| formula | symmetry | case | method | remark | result | experiment |
|---|---|---|---|---|---|---|
| wurtzite CdSe | - | titanium substituting for cadmium, with 5.56% titanium | DD-RSH-CAM | - | maximum site-projected spin moment 1.624 μB | - |
| SnCoLa5 | No. 123 | gold substituting for cobalt, on 1 of 4 sublattice sites | vdW-DF-C09 | - | electronic density of states near the Fermi level (within about 0.4 eV) 1.194 states/eV per atom | - |
| Be8Se5O3 | No. 8 | - | DD-RSH-CAM | - | photon energy at which the absorption coefficient reaches 10 μm⁻¹ 5.172 eV; 589 nm reflectivity 15.68 %; index of refraction n for 589 nm light 2.311; extinction coefficient at 589 nm 0.000; index of refraction n for 193 nm light 3.302; extinction coefficient at 193 nm 0.722 | - |
| FrAgSnCl6 | P312 | - | HISS | doubtful | orientationally averaged effective hole mass (harmonic average) 5.307 m₀ | - |
| 2H-GaS | - | rhodium substituting for sulfur, on 1 of 16 sublattice sites | rVV10 | - | calculated widest band gap in the vicinity of the Fermi level 0.628 eV; calculated E_gap (HOMO-LUMO) 0.000 eV | undoped GaS (P63/mmc): band gap = 2.5 eV |
| VYbO4 | No. 141 | - | r2SCAN meta-GGA | 4f levels left out; 4f moments left out | maximum site-projected spin moment 0.000 μB | - |
| CrCuBaTeS2 | No. 11 | - | r2SCAN+rVV10 | doubtful: it includes the strain energy of another functional's geometry | mixing energy relative to BaCuCrTe3 and BaCuCrS3 in the P21/m structure 41.70 meV atom⁻¹ | - |
| Zn3MgCa2 | No. 166 | neutral calcium antisite on the magnesium site, 24 atoms per supercell | DFT (PBEsol) | - | electronic density of states near the Fermi level (within about 0.4 eV) 0.602 states/eV per atom | - |
| Sr2BaTe2S | No. 15 | - | r2SCAN meta-GGA | - | formation energy from the elements -2.1 eV/atom | - |
| Sr3Ni3Ga4 | R3m | neutral Ga vacancy (6-fold site), 30-atom cell | vdW-DF-cx | doubtful: the average over energy may be far from the value at the Fermi level itself, and can even change the other way | electronic density of states near the Fermi level (within about 0.4 eV) 0.564 states/eV per atom | - |
| perovskite CrYbO3 | - | neutral lithium interstitial, 40-atom cell, chemical potentials of the pure elements | r2SCAN meta-GGA | doubtful: it includes the strain energy of another functional's geometry | formation energy 1.9 eV | - |
| CuAg3La4 | No. 123 | - | PET-OMAD-S (machine-learned potential) | - | arithmetic mean of the Voigt and Reuss shear moduli 10.76 GPa; E_VRH 30.37 GPa; elastic constant C11 62.79 GPa; elastic constant C12 54.21 GPa; elastic constant C13 54.03 GPa; elastic constant C33 63.49 GPa | - |
| MgGaScO4 | No. 160 | aluminum substituting for magnesium, on 1 of 4 sublattice sites | MACE-MPA-0 (machine-learned potential) | - | substitution energy E_sub -0.5 eV | - |
| CuBiSrS2Se | No. 63 | - | AM05 | doubtful: it includes the strain energy of another functional's geometry | formation energy from the elements -0.8 eV/atom | - |
| Al7Cu2Y2La | No. 12 | neutral aluminum monovacancy (7-fold site), 36 atoms per supercell | HSE06 hybrid DFT | - | electronic density of states near the Fermi level (within about 0.4 eV) 0.359 states/eV per atom | - |
| Ni2CoSe4 | No. 12 | - | OFR2 | - | electronic density of states near the Fermi level (within about 0.2 eV) 0.615 states/eV per atom | - |
| SnNi2BaSb (100) surface | No. 129 | film thickness 9.0 Å | BEEF-vdW | - | calculated VBM–CBM gap 0.0 eV | - |
| Al8Cu3Ag2 | No. 65 | neutral aluminum monovacancy (10-fold site), 26-atom cell, chemical potentials of the pure elements | DFT (PBEsol) | - | formation energy 1.3 eV | - |
| 2H-SnS2 | - | neutral hydrogen interstitial, 27-site supercell, μ_S at the S-rich limit | rev-vdW-DF2 | - | formation energy 0.7 eV | - |
| AlCuTe2 | No. 122 | rhodium substituting for aluminum, on 1 of 8 sublattice sites | SevenNet-0 (machine-learned potential) | - | substitution energy E_sub 0.9 eV | - |
| Sn3AlAu4Sr2 | No. 115 | neutral gold monovacancy (site 2 of 3), 30 atoms per supercell | BEEF-vdW | - | electronic density of states near the Fermi level (within about 0.4 eV) 0.441 states/eV per atom | - |
| SnZr2 | No. 62 | - | v2-sregTM | - | electronic density of states near the Fermi level (within about 0.4 eV) 0.868 states/eV per atom | - |
| BiTl2ScSe4 | No. 10 | neutral thallium antisite on the bismuth site, 32 atoms per supercell | DFT (PBEsol) | - | calculated E_gap (HOMO-LUMO) 0.035 eV | - |
| MgO | - | arsenic substituting for magnesium, on 1 of 27 sublattice sites | PBEsol+SOC | doubtful | net spin magnetization integrated over the cell 0.395 μB; maximum site-projected spin moment 0.131 μB; magnitude of the largest atomic orbital magnetic moment 0.187 μB | - |
| ZnCuTi6 | No. 123 | neutral titanium monovacancy (next to 8 Ti and 4 Zn), 32-atom cell, chemical potentials of the pure elements | PET-OMat-S (machine-learned potential) | - | formation energy 2.0 eV | - |
| Y2CdGe2 | P4/mbm | Ga substituting for Ge, 1 in 12 | optPBE-vdW | - | electronic density of states near the Fermi level (within about 0.4 eV) 0.358 states/eV per atom | - |
| IrAsTe | No. 198 | - | DFT (PBEsol) | - | photon energy at which the absorption coefficient reaches 10 μm⁻¹ 1.711 eV; 589 nm reflectivity 52.69 %; index of refraction n for 589 nm light 5.893; extinction coefficient at 589 nm 1.518; index of refraction n for 193 nm light 1.436; extinction coefficient at 193 nm 2.459 | - |
| SnCd4Se5 (100) surface | No. 139 | film thickness 4.0 Å | EV93 | - | ionisation energy 4.9 eV | - |
| CaLaPdCu | Amm2 | Ba substituting for La, 1 in 6 | HSE06 hybrid DFT | doubtful: it includes the strain energy of another functional's geometry | substitution energy E_sub 0.7 eV | - |
| CoAgK2H6 | No. 164 | - | HSE06 hybrid DFT | - | calculated VBM–CBM gap 3.4 eV | - |
| Ni4PdSc | No. 216 | neutral palladium antisite on the nickel site, 24-atom cell, chemical potentials of the pure elements | HSE06 hybrid DFT | doubtful: it includes the strain energy of another functional's geometry | formation energy -0.2 eV | - |
| Al2Zn2Ca | No. 129 | - | OFR2 | - | calculated VBM–CBM gap 0.0 eV | - |